Relaxed structures from a DFT study of an O vacancy near the interface of Al2SiO5 on GaN(0001)

They can include metastable forms and reference structures, such as a clean host or a free molecule. Learned potentials proposed many of the starting structures, and made any amorphous part.

A periodic cell (Al30Ga75H4N75O75Si15, charge +1, net moment 1 μB), relaxed in r2SCAN:
274
Lattice="11.4785 0 0 -0.4415 11.47 0 0.5053 -0.5656 23.5528" pbc="T T T"
N 3.604 0.935 0.017
N 0.487 1.663 0.013
N 2.695 3.976 0.04
N 10.316 7.846 0.013
N 9.397 10.868 0.036
N 8.073 5.561 0.051
Ga 8.479 0.735 0.487
Ga 5.396 1.512 0.505
Ga 7.576 3.741 0.544
Ga 5.864 9.832 0.537
Ga 10.697 3.02 0.592
Ga 4.502 4.527 0.566
Ga 1.394 5.255 0.629
Ga 9.882 5.991 0.572
Ga 6.696 6.833 0.583
Ga 3.646 7.534 0.588
Ga 2.833 10.587 0.611
Ga 2.253 2.204 0.666
Ga 0.601 8.333 0.654
Ga 8.931 9.076 0.674
Ga -0.311 11.38 0.673
N 8.48 0.688 2.459
N 5.403 1.451 2.472
N 10.7 2.987 2.545
N 7.602 3.746 2.502
N 4.511 4.509 2.53
N 9.835 6.041 2.529
N 6.721 6.816 2.54
N 3.623 7.568 2.539
N 5.849 9.88 2.494
N 2.765 10.623 2.545
N 2.301 2.2 2.587
N 1.426 5.293 2.566
N 0.571 8.341 2.567
N 8.95 9.097 2.589
N -0.329 11.374 2.587
Ga 6.724 0.189 3.158
Ga 3.65 0.938 3.197
Ga 0.534 1.706 3.223
Ga 8.922 2.474 3.153
Ga 5.837 3.237 3.157
Ga 2.755 4.001 3.193
Ga 11.14 4.766 3.205
Ga 8.05 5.534 3.16
Ga 4.958 6.289 3.177
Ga 1.883 7.059 3.231
Ga 10.274 7.817 3.21
Ga 7.161 8.594 3.186
Ga 4.09 9.349 3.186
Ga 1.01 10.121 3.235
Ga 9.361 10.895 3.198
N 6.723 0.184 5.115
N 3.634 0.936 5.147
N 8.93 2.468 5.107
N 5.834 3.235 5.111
N 2.746 3.994 5.144
N 11.146 4.763 5.144
N 8.05 5.533 5.116
N 4.951 6.296 5.125
N 7.16 8.599 5.133
N 4.078 9.357 5.137
N 9.372 10.893 5.142
N 0.542 1.699 5.168
N 1.872 7.066 5.167
N 10.272 7.833 5.152
N 0.995 10.125 5.171
Ga 11.578 -0.083 5.82
Ga 8.488 0.694 5.779
Ga 5.396 1.459 5.778
Ga 2.312 2.213 5.81
Ga 10.691 2.98 5.779
Ga 7.602 3.741 5.752
Ga 4.513 4.513 5.773
Ga 1.434 5.275 5.795
Ga 9.819 6.04 5.767
Ga 6.714 6.808 5.765
Ga 3.646 7.573 5.799
Ga 0.557 8.346 5.822
Ga 8.928 9.104 5.782
Ga 5.838 9.87 5.79
Ga 2.76 10.625 5.824
N 8.495 0.694 7.728
N 5.38 1.464 7.725
N 10.698 2.982 7.727
N 7.599 3.734 7.704
N 4.502 4.516 7.721
N 1.438 5.282 7.74
N 9.83 6.04 7.705
N 6.704 6.808 7.713
N 3.642 7.572 7.741
N 8.93 9.1 7.733
N 5.831 9.87 7.742
N 11.572 -0.088 7.779
N 2.305 2.209 7.777
N 0.566 8.363 7.77
N 2.749 10.619 7.784
Ga 6.716 0.199 8.349
Ga 8.048 5.534 8.297
Ga 3.637 0.926 8.421
Ga 0.522 1.703 8.397
Ga 8.936 2.48 8.369
Ga 5.821 3.253 8.363
Ga 2.753 4.01 8.401
Ga 11.154 4.763 8.358
Ga 4.942 6.286 8.399
Ga 1.886 7.066 8.398
Ga 10.271 7.827 8.354
Ga 7.161 8.587 8.374
Ga 4.074 9.335 8.437
Ga 9.353 10.877 8.41
Ga 0.989 10.142 8.473
N 8.061 5.541 10.218
N 6.706 0.226 10.276
N 8.948 2.497 10.332
N 5.806 3.27 10.312
N 11.169 4.762 10.31
N 1.888 7.07 10.334
N 10.295 7.811 10.285
N 7.158 8.575 10.325
N 3.628 0.914 10.395
N 0.499 1.701 10.358
N 2.74 4.011 10.371
N 4.93 6.267 10.353
N 4.077 9.31 10.392
N 9.315 10.874 10.379
N 0.973 10.174 10.485
Ga 9.814 6.038 10.836
Ga 8.442 0.718 10.946
Ga 5.394 1.471 10.94
Ga 2.277 2.212 10.907
Ga 7.592 3.792 10.856
Ga 6.714 6.775 10.882
Ga 5.85 9.889 10.929
Ga 10.699 3.014 10.99
Ga 1.435 5.312 10.972
Ga 0.559 8.331 10.954
Ga 8.932 9.038 11.004
Ga 11.486 -0.054 11.052
Ga 4.498 4.517 11.062
Ga 3.637 7.534 11.115
Ga 2.807 10.587 11.138
H 9.186 8.819 12.498
O 7.57 3.79 12.708
O 9.744 5.659 12.668
O 6.796 6.346 12.656
O 6.022 10.33 12.651
O 8.332 1.032 12.826
O 5.438 1.811 12.802
O 2.209 2.095 12.767
O 0.843 8.21 12.774
O 11.074 0.366 12.914
O 11.1 3.177 12.896
O 4.143 4.179 12.938
O 1.2 5.476 12.879
O 3.575 7.098 12.895
O 3.234 10.363 12.92
Al 7.104 2.222 13.409
Al 11.118 4.877 13.461
Al 8.166 5.381 13.518
Al 0.593 1.786 13.566
Al 3.845 2.231 13.616
Al 2.204 6.64 13.832
Al 9.484 0.118 13.859
Si 6.443 10.023 14.142
O 8.143 10 14.091
Al 6.312 7.011 14.243
Si 0.547 8.803 14.236
Si 2.796 10.79 14.402
Si 4.289 4.741 14.485
O 1.244 10.23 14.492
O 3.452 0.876 14.631
O 8.077 6.994 14.583
O 5.884 8.603 14.64
O 10.532 8.635 14.741
O 8.768 4.446 14.907
O 5.59 5.555 14.872
Al 8.818 8.537 14.953
O 7.121 2.344 15.081
O 4.072 3.236 15.145
O 1.316 7.597 15.119
O 6.485 -0.337 15.223
O 0.763 1.743 15.239
O 11.101 5.484 15.158
O 3.007 5.561 15.17
O 9.682 0.633 15.457
O 3.482 10.317 15.9
Si 9.749 4.932 16.026
Al 0.091 6.901 16.351
Al 5.498 -0.315 16.625
Si 6.727 2.407 16.584
O 8.522 9.06 16.55
Al 0.966 0.996 16.738
Al 3.574 2.545 16.815
O 5.304 1.575 16.866
O 9.536 6.325 16.869
O 0.774 10.669 16.995
Al 9.427 0.895 17.078
O 1.943 3.532 17.055
O 10.34 3.827 17.05
Al 2.816 5.229 17.052
O 6.77 3.857 17.251
O 2.665 1.092 17.367
O 1.113 5.832 17.371
Al 2.592 10.78 17.438
O 7.794 1.509 17.545
O 11.259 8.183 17.475
O 4.147 4.075 17.695
Al 0.467 4.178 17.691
O 6.553 6.806 17.687
O 6.439 10.003 17.844
O 11.055 1.174 17.897
O 3.627 6.707 17.986
Si 8.018 9.535 17.952
Si 0.415 9.478 18.062
Al 8.327 6.684 18.175
O 4.168 10.897 18.25
O 2.045 9.218 18.415
O 8.799 10.986 18.36
Si 5.213 6.882 18.538
Al 5.673 4.119 18.568
O 8.278 8.298 18.983
O 8.807 5.277 19.202
Al 10.674 0.093 19.299
Al 2.922 7.978 19.307
O 4.757 8.329 19.317
Al 5.395 10.206 19.26
O 11.177 10.152 19.308
Al 7.537 1.736 19.383
O 11.415 4.178 19.404
O 9.163 2.53 19.49
O 6.213 2.839 19.64
Si 9.755 4.071 19.624
O 5.411 5.602 19.571
O 7.003 0.104 19.976
O 10.676 0.884 20.939
O 2.854 8.917 21.041
O 5.307 10.035 21.108
O 1.442 2.561 21.248
O 2.365 4.736 21.178
O 1.844 -0.347 21.258
O 10.054 3.863 21.296
O 9.434 7.263 21.266
O 6.314 7.505 21.305
O 8.007 9.87 21.292
O 7.649 1.943 21.351
O 4.616 2.583 21.404
Al 0.449 4.207 21.351
O 0.489 6.148 21.38
O 3.97 6.711 21.379
O 0.237 8.685 21.389
Al 9.426 2.163 21.524
Si 6.241 2.926 21.512
O 6.693 4.476 21.498
Al 5.648 5.858 21.486
Si 6.736 10.828 21.491
Si 2.343 6.309 21.618
Al 7.946 8.13 21.569
Al 4.668 8.428 21.59
Al 0.854 0.991 21.711
Al 3.057 3.201 21.746
Si 1.524 9.609 21.746
Si 10.909 7.348 21.829
H 4.067 0.385 22.55
H 8.549 4.986 22.583
H 9.891 10.251 22.569
N 7.18 -0.34 23.252
N 9.465 1.943 23.418
N 6.314 2.704 23.413
N 11.702 4.188 23.401
N 2.341 6.495 23.405
N 5.448 5.739 23.476
N 7.745 8.039 23.507
N 4.602 8.737 23.471
N 1.561 9.551 23.502

A periodic cell (Al30Ga75H4N75O75Si15, charge +2), relaxed in r2SCAN:
274
Lattice="11.4785 0 0 -0.4415 11.47 0 0.5053 -0.5656 23.5528" pbc="T T T"
N 3.609 0.939 0.008
N 0.493 1.662 0.015
N 8.088 5.566 0.041
N 1.876 7.028 0.009
N 10.36 7.848 0.026
N 9.392 10.874 0.024
N 2.704 3.958 0.062
Ga 8.473 0.737 0.465
Ga 5.4 1.523 0.49
Ga 7.582 3.755 0.545
Ga 6.713 6.857 0.534
Ga 5.884 9.822 0.466
Ga 10.696 3.02 0.59
Ga 4.51 4.537 0.577
Ga 9.89 6.001 0.569
Ga 3.693 7.566 0.629
Ga 8.908 9.071 0.634
Ga 2.845 10.588 0.59
Ga 2.262 2.185 0.684
Ga 1.401 5.205 0.704
Ga 0.613 8.351 0.704
Ga -0.317 11.372 0.668
N 8.482 0.69 2.438
N 5.851 9.878 2.444
N 5.407 1.455 2.457
N 10.704 2.99 2.537
N 7.606 3.748 2.498
N 4.515 4.514 2.534
N 9.845 6.038 2.523
N 6.723 6.817 2.506
N 2.771 10.619 2.527
N 2.306 2.194 2.598
N 1.429 5.278 2.611
N 3.64 7.575 2.559
N 0.579 8.344 2.598
N 8.949 9.092 2.559
N -0.324 11.37 2.579
Ga 6.726 0.183 3.134
Ga 8.922 2.47 3.147
Ga 8.051 5.539 3.149
Ga 3.66 0.931 3.193
Ga 0.533 1.704 3.223
Ga 5.843 3.236 3.157
Ga 2.768 3.989 3.216
Ga 11.134 4.762 3.228
Ga 4.975 6.29 3.183
Ga 1.895 7.058 3.246
Ga 10.269 7.819 3.208
Ga 7.159 8.594 3.162
Ga 4.105 9.36 3.185
Ga 1.019 10.127 3.244
Ga 9.358 10.888 3.18
N 6.724 0.176 5.096
N 3.639 0.929 5.144
N 8.932 2.464 5.102
N 5.837 3.23 5.111
N 8.05 5.531 5.109
N 4.956 6.289 5.129
N 10.268 7.829 5.148
N 7.159 8.594 5.114
N 4.083 9.355 5.135
N 9.37 10.889 5.127
N 0.541 1.697 5.165
N 2.752 3.987 5.159
N 11.144 4.758 5.16
N 1.876 7.061 5.177
N 0.998 10.123 5.175
Ga 7.606 3.739 5.749
Ga 11.574 -0.086 5.81
Ga 8.484 0.689 5.769
Ga 5.404 1.45 5.774
Ga 2.313 2.204 5.809
Ga 10.689 2.972 5.787
Ga 4.52 4.508 5.782
Ga 1.436 5.268 5.804
Ga 9.815 6.039 5.77
Ga 6.718 6.806 5.765
Ga 3.652 7.569 5.8
Ga 0.553 8.34 5.819
Ga 8.923 9.101 5.772
Ga 5.845 9.866 5.785
Ga 2.765 10.62 5.823
N 8.487 0.687 7.723
N 5.388 1.451 7.726
N 10.697 2.972 7.736
N 7.601 3.727 7.704
N 4.502 4.507 7.731
N 1.438 5.273 7.749
N 9.824 6.034 7.71
N 6.704 6.8 7.716
N 3.643 7.564 7.744
N 8.922 9.096 7.724
N 5.835 9.861 7.739
N 11.567 -0.092 7.767
N 2.305 2.199 7.775
N 0.554 8.351 7.769
N 2.751 10.608 7.782
Ga 8.044 5.525 8.303
Ga 6.718 0.182 8.36
Ga 3.641 0.919 8.405
Ga 0.526 1.691 8.397
Ga 8.933 2.468 8.37
Ga 5.825 3.243 8.36
Ga 2.75 3.996 8.403
Ga 11.15 4.76 8.357
Ga 4.943 6.279 8.405
Ga 1.883 7.063 8.394
Ga 10.254 7.823 8.355
Ga 7.161 8.577 8.38
Ga 4.082 9.326 8.429
Ga 0.98 10.133 8.45
Ga 9.349 10.872 8.395
N 8.053 5.526 10.227
N 6.708 0.198 10.303
N 8.946 2.479 10.342
N 5.809 3.257 10.314
N 11.165 4.759 10.311
N 1.877 7.073 10.336
N 10.261 7.809 10.293
N 7.156 8.559 10.333
N 3.636 0.905 10.38
N 0.508 1.685 10.368
N 2.732 3.988 10.383
N 4.924 6.258 10.368
N 4.083 9.301 10.386
N 9.315 10.871 10.357
N 0.957 10.162 10.457
Ga 9.804 6.03 10.841
Ga 5.4 1.46 10.927
Ga 2.287 2.183 10.919
Ga 7.593 3.778 10.863
Ga 6.713 6.761 10.901
Ga 0.53 8.327 10.933
Ga 11.476 -0.071 11.043
Ga 8.452 0.698 10.954
Ga 10.704 3.004 10.971
Ga 1.436 5.31 10.96
Ga 8.92 9.049 11.012
Ga 5.851 9.864 10.959
Ga 4.493 4.5 11.052
Ga 3.628 7.532 11.111
Ga 2.785 10.575 11.062
H 9.153 8.998 12.535
O 7.592 3.754 12.721
O 9.75 5.642 12.677
O 6.821 6.33 12.681
O 6.092 10.162 12.712
O 5.463 1.788 12.8
O 2.257 1.934 12.799
O 0.629 8.213 12.763
O 11.046 0.336 12.92
O 8.327 0.947 12.857
O 11.146 3.161 12.871
O 4.124 4.145 12.928
O 1.222 5.484 12.866
O 3.542 7.14 12.902
O 3.136 10.336 12.858
Al 7.132 2.183 13.409
Al 11.148 4.863 13.434
Al 0.581 1.748 13.542
Al 8.186 5.338 13.541
Al 3.876 2.178 13.616
Al 9.476 0.039 13.897
Al 2.202 6.637 13.851
Si 0.455 8.786 14.236
Si 6.419 9.931 14.242
Al 6.299 6.947 14.274
O 8.129 9.921 14.349
Si 2.682 10.71 14.329
O 1.092 10.273 14.397
Si 4.245 4.707 14.473
O 3.763 0.727 14.674
O 8.054 6.91 14.663
O 5.872 8.518 14.765
O 8.828 4.384 14.912
O 5.569 5.477 14.867
O 10.513 8.497 14.945
O 7.14 2.292 15.089
O 3.941 3.211 15.122
O 11.169 5.438 15.129
O 1.322 7.639 15.099
O 0.843 1.764 15.206
O 3 5.58 15.172
Al 8.773 8.422 15.162
O 5.962 11.097 15.241
O 9.747 0.579 15.486
O 3.274 10.181 15.807
Si 9.841 4.873 16.002
Al 5.026 0.074 16.13
Al 11.492 6.964 16.322
Si 6.766 2.456 16.59
Al 0.921 1.027 16.716
O 5.257 1.765 16.823
O 9.658 6.286 16.833
Al 3.543 2.669 16.863
O 8.539 8.614 16.887
O 0.705 10.7 16.947
Al 2.818 5.326 17.047
Al 9.401 0.844 17.094
O 10.417 3.808 17.07
O 1.973 3.6 17.17
O 6.854 3.908 17.239
O 2.668 1.112 17.264
O 1.113 5.913 17.348
Al 2.539 10.776 17.371
O 7.794 1.516 17.56
O 4.206 4.22 17.619
O 11.258 8.187 17.565
Al 0.492 4.273 17.738
O 6.57 6.803 17.757
O 11.03 1.195 17.897
O 3.601 6.797 18.031
Si 0.382 9.533 18.047
O 4.2 10.962 17.987
Al 8.405 6.758 18.092
O 6.561 9.79 18.087
Si 8.083 9.421 18.198
O 2.032 9.299 18.339
O 8.869 10.909 18.369
Al 5.727 4.216 18.527
Si 5.226 6.936 18.59
O 8.848 5.319 19.147
Al 5.384 10.404 19.141
Al 2.991 8.15 19.175
Al 10.696 0.14 19.314
O 8.352 8.189 19.283
O 11.249 10.234 19.326
Al 7.543 1.828 19.388
O 4.746 8.38 19.359
O 9.193 2.58 19.486
O 11.452 4.268 19.453
O 6.215 2.925 19.609
Si 9.773 4.125 19.63
O 5.352 5.633 19.599
O 6.956 0.214 19.964
O 10.694 0.915 20.946
O 2.651 8.791 20.9
O 5.217 10.118 21.034
O 1.474 2.539 21.227
O 7.947 9.896 21.208
O 1.92 -0.314 21.26
O 7.665 2.024 21.331
O 10.081 3.895 21.302
O 2.342 4.726 21.272
O 0.748 6.445 21.346
O 3.826 6.748 21.316
O 9.501 7.153 21.308
O 6.276 7.518 21.255
Al 7.993 8.111 21.269
O 4.636 2.61 21.39
Al 0.482 4.135 21.357
Si 6.681 10.85 21.445
Al 9.435 2.195 21.529
Si 6.254 2.977 21.517
O 6.705 4.525 21.494
Al 5.626 5.876 21.484
Al 4.674 8.456 21.497
O 11.517 8.889 21.45
Al 0.875 0.983 21.72
Si 1.46 9.627 21.716
Al 3.076 3.176 21.778
Si 2.361 6.238 21.868
Si 10.95 7.43 21.857
H 4.063 0.387 22.541
H 8.578 5 22.574
H 9.904 10.25 22.557
N 7.169 -0.323 23.205
N 9.468 1.954 23.411
N 6.32 2.727 23.405
N 11.727 4.206 23.379
N 5.431 5.753 23.448
N 7.754 8.039 23.402
N 4.593 8.74 23.399
N 1.578 9.535 23.472

A periodic cell (Al30Ga75H4N75O75Si15, charge +1, net moment 1 μB), relaxed in r2SCAN:
274
Lattice="11.4785 0 0 -0.4415 11.47 0 0.5053 -0.5656 23.5528" pbc="T T T"
N 3.609 0.961 0.011
N 0.495 1.687 0.024
N 2.709 3.997 0.042
N 10.342 7.861 0.043
N 9.404 10.892 0.023
N 8.088 5.583 0.051
Ga 8.476 0.752 0.462
Ga 5.405 1.536 0.484
Ga 7.582 3.771 0.54
Ga 6.72 6.885 0.543
Ga 5.889 9.843 0.48
Ga 10.701 3.041 0.595
Ga 4.516 4.562 0.562
Ga 1.408 5.276 0.634
Ga 9.892 6.01 0.58
Ga 3.666 7.572 0.569
Ga 8.916 9.091 0.635
Ga 2.851 10.608 0.598
Ga 2.264 2.226 0.668
Ga 0.619 8.355 0.67
Ga -0.311 11.399 0.675
N 8.482 0.705 2.442
N 5.409 1.47 2.458
N 10.704 3.004 2.547
N 7.606 3.763 2.501
N 4.517 4.528 2.529
N 9.842 6.053 2.536
N 6.729 6.835 2.52
N 3.631 7.588 2.529
N 5.855 9.897 2.462
N 2.773 10.64 2.537
N 2.307 2.217 2.59
N 1.432 5.307 2.571
N 0.581 8.357 2.58
N 8.953 9.113 2.568
N -0.326 11.391 2.589
Ga 6.726 0.199 3.136
Ga 8.923 2.486 3.145
Ga 3.659 0.952 3.187
Ga 0.537 1.722 3.219
Ga 5.842 3.252 3.15
Ga 2.763 4.017 3.191
Ga 11.146 4.78 3.209
Ga 8.05 5.553 3.151
Ga 4.969 6.311 3.161
Ga 1.895 7.074 3.228
Ga 10.274 7.836 3.198
Ga 7.164 8.612 3.163
Ga 4.103 9.367 3.169
Ga 1.018 10.138 3.23
Ga 9.359 10.906 3.181
N 6.723 0.191 5.103
N 3.637 0.945 5.143
N 8.931 2.476 5.105
N 5.835 3.242 5.11
N 2.749 4.003 5.145
N 8.048 5.542 5.114
N 4.953 6.304 5.119
N 10.269 7.842 5.146
N 7.159 8.607 5.12
N 4.081 9.365 5.128
N 9.369 10.902 5.132
N 0.543 1.71 5.165
N 11.148 4.771 5.151
N 1.875 7.073 5.169
N 0.996 10.134 5.17
Ga 7.603 3.749 5.746
Ga 11.575 -0.073 5.804
Ga 8.484 0.701 5.77
Ga 5.401 1.463 5.771
Ga 2.314 2.221 5.802
Ga 10.691 2.986 5.778
Ga 4.516 4.523 5.769
Ga 1.436 5.282 5.795
Ga 9.817 6.049 5.76
Ga 6.714 6.818 5.758
Ga 3.649 7.581 5.792
Ga 0.553 8.352 5.811
Ga 8.924 9.112 5.769
Ga 5.841 9.878 5.779
Ga 2.764 10.631 5.812
N 8.486 0.695 7.725
N 5.385 1.46 7.727
N 10.697 2.98 7.733
N 7.598 3.733 7.704
N 4.499 4.516 7.725
N 1.437 5.282 7.746
N 9.823 6.04 7.704
N 6.699 6.808 7.713
N 3.64 7.573 7.74
N 8.92 9.104 7.723
N 5.831 9.87 7.738
N 11.566 -0.082 7.766
N 2.304 2.209 7.774
N 0.552 8.36 7.764
N 2.749 10.617 7.777
Ga 8.041 5.534 8.296
Ga 10.252 7.829 8.346
Ga 6.716 0.189 8.357
Ga 3.636 0.926 8.405
Ga 0.525 1.7 8.395
Ga 8.933 2.476 8.367
Ga 5.821 3.252 8.356
Ga 2.749 4.004 8.402
Ga 11.149 4.766 8.354
Ga 4.938 6.287 8.401
Ga 1.88 7.072 8.39
Ga 7.157 8.585 8.374
Ga 4.077 9.335 8.428
Ga 0.979 10.143 8.445
Ga 9.349 10.879 8.392
N 8.048 5.53 10.221
N 6.706 0.203 10.3
N 8.947 2.483 10.341
N 5.804 3.261 10.311
N 11.164 4.761 10.31
N 1.871 7.08 10.332
N 10.255 7.811 10.282
N 7.149 8.563 10.329
N 3.631 0.906 10.383
N 0.507 1.689 10.369
N 2.729 3.992 10.384
N 4.918 6.261 10.366
N 4.078 9.306 10.387
N 9.312 10.873 10.356
N 0.955 10.169 10.45
Ga 9.8 6.033 10.834
Ga 5.396 1.463 10.924
Ga 2.284 2.187 10.928
Ga 7.589 3.781 10.857
Ga 6.707 6.764 10.897
Ga 0.522 8.335 10.926
Ga 11.474 -0.069 11.044
Ga 8.45 0.701 10.952
Ga 10.705 3.005 10.978
Ga 1.433 5.316 10.96
Ga 8.916 9.049 11.008
Ga 5.847 9.869 10.96
Ga 4.491 4.503 11.058
Ga 3.621 7.535 11.11
Ga 2.779 10.575 11.075
H 9.137 8.981 12.529
O 7.582 3.75 12.712
O 9.741 5.63 12.665
O 6.809 6.324 12.675
O 0.58 8.243 12.748
O 6.076 10.182 12.712
O 5.458 1.775 12.797
O 2.256 1.925 12.807
O 11.041 0.329 12.92
O 8.325 0.95 12.853
O 11.153 3.152 12.884
O 4.127 4.135 12.928
O 1.215 5.486 12.864
O 3.531 7.136 12.896
O 3.108 10.314 12.873
Al 7.125 2.181 13.408
Al 11.14 4.861 13.431
Al 8.177 5.337 13.533
Al 0.583 1.729 13.561
Al 3.876 2.139 13.631
Al 9.468 0.038 13.901
Al 2.222 6.599 13.869
Si 0.449 8.767 14.238
Si 6.41 9.931 14.24
Al 6.295 6.938 14.275
O 8.121 9.919 14.334
O 1.085 10.251 14.434
Si 2.676 10.68 14.358
Si 4.258 4.675 14.479
O 8.051 6.914 14.649
O 3.76 0.695 14.686
O 5.859 8.512 14.741
O 8.808 4.383 14.9
O 5.578 5.459 14.861
O 10.512 8.477 14.951
O 7.122 2.289 15.083
O 3.959 3.179 15.125
O 11.146 5.438 15.117
O 1.32 7.61 15.08
O 0.859 1.681 15.221
O 3.009 5.541 15.169
Al 8.773 8.422 15.157
O 5.95 11.08 15.253
O 9.729 0.586 15.485
O 3.272 10.142 15.829
Si 9.821 4.864 15.994
Al 5.023 0.035 16.177
Al 11.5 6.936 16.328
Si 6.759 2.443 16.59
Al 0.956 0.96 16.744
O 5.262 1.736 16.831
O 9.639 6.269 16.836
Al 3.545 2.621 16.878
O 8.558 8.652 16.866
O 10.408 3.77 17.021
O 0.733 10.634 17.027
Al 9.416 0.853 17.103
Al 2.83 5.292 17.063
O 1.97 3.545 17.153
O 6.837 3.9 17.231
O 2.695 1.05 17.281
O 1.112 5.855 17.316
Al 2.556 10.686 17.433
O 7.799 1.518 17.55
O 4.196 4.161 17.641
O 11.28 8.138 17.583
Al 0.484 4.22 17.713
O 6.584 6.829 17.738
O 11.055 1.16 17.907
O 3.636 6.749 17.961
O 4.216 10.931 17.998
Al 8.396 6.741 18.113
Si 0.399 9.462 18.131
O 6.56 9.759 18.095
Si 8.09 9.423 18.188
O 8.854 10.923 18.369
Al 5.722 4.209 18.533
O 2.039 9.235 18.471
Si 5.218 6.944 18.555
O 8.838 5.303 19.149
Al 5.366 10.319 19.161
Al 10.69 0.111 19.331
Al 2.897 7.955 19.337
O 8.376 8.198 19.271
Al 7.539 1.811 19.383
O 11.429 4.225 19.414
O 4.692 8.352 19.351
O 11.176 10.159 19.369
O 9.184 2.566 19.479
O 6.221 2.919 19.612
Si 9.768 4.11 19.63
O 5.387 5.644 19.573
O 6.96 0.203 19.947
O 10.687 0.921 20.949
O 5.273 10.104 21.043
O 2.826 8.919 21.062
O 1.459 2.581 21.249
O 2.388 4.755 21.183
O 8 9.939 21.214
O 1.842 -0.328 21.27
O 7.661 2.012 21.335
O 10.067 3.898 21.297
O 9.469 7.186 21.324
O 6.319 7.55 21.254
Al 8 8.155 21.266
O 4.634 2.605 21.39
Al 0.468 4.231 21.361
O 0.536 6.173 21.4
O 3.974 6.741 21.388
O 0.22 8.706 21.417
Si 6.711 10.871 21.436
Al 9.435 2.201 21.529
Si 6.251 2.978 21.508
O 6.704 4.525 21.493
Al 5.659 5.907 21.478
Al 4.68 8.475 21.527
Si 2.362 6.325 21.635
Al 0.865 1.018 21.726
Al 3.077 3.222 21.749
Si 1.515 9.626 21.765
Si 10.934 7.349 21.865
H 4.069 0.408 22.544
H 8.58 5.019 22.584
H 9.905 10.274 22.556
N 7.18 -0.308 23.207
N 9.47 1.968 23.416
N 6.322 2.738 23.406
N 11.714 4.207 23.405
N 2.358 6.515 23.418
N 7.757 8.069 23.427
N 4.613 8.77 23.432
N 5.462 5.771 23.467
N 1.566 9.575 23.518
